| compound | symmetry | case | theory | E$_{surf}$ [J m⁻²] |
|---|---|---|---|---|
| PdNi$_4$Cu$_4$ | I4/mmm | (110)-oriented surface, 10.7-Å-thick slab | MACE-MPA-0 (machine-learned potential) | 2.20 |